Computed values

[r2SCAN+rVV10] Fd-3m YNi2(100) on Im-3m W(110), fit 4: work of separation = 4.13 J/m^2, minimum interfacial distance = 2.37 Å, contact potential across the interface = -0.968 eV
[r2SCAN+rVV10] P-4m2 AlInP2(100) [zincblende (110)] on Fm-3m CrN(100): work of separation = 1.10 J/m^2, minimum interfacial distance = 1.94 Å, dipole potential step across the interface = 1.13 eV
[r2SCAN+rVV10] tetragonal TiAlN2(001) [rock salt (100)]/orthorhombic P(010) stack (remark: this method failed a lab check: work of separation): work of separation = 1.19 J/m^2
[r2SCAN+rVV10] cubic TaN(100)/hexagonal Dy(0001) stack: work of separation = 2.95 J/m^2, minimum interfacial distance = 2.28 Å, contact potential across the interface = -0.220 eV
[r2SCAN+rVV10] cubic PtAs2(100)/rhombohedral LaCuO2(01-12) stack: work of separation = 0.854 J/m^2, minimum interfacial distance = 1.86 Å, dipole potential step across the interface = 1.71 eV
[r2SCAN+rVV10] rhombohedral Ga2O3(0001)/trigonal BaMg2Sb2(0001) stack: work of separation = 2.56 J/m^2, minimum interfacial distance = 2.14 Å, dipole potential step across the interface = -0.352 eV
[r2SCAN+rVV10] Ia-3 Dy2O3(110) on F-43m GaSb(110): work of separation = 0.579 J/m^2, minimum interfacial distance = 1.88 Å, dipole potential step across the interface = -1.32 eV
[r2SCAN+rVV10] cubic TiN(100)/hexagonal CaIn2P2(0001) stack (remark: this method failed a lab check: work of separation): work of separation = 1.28 J/m^2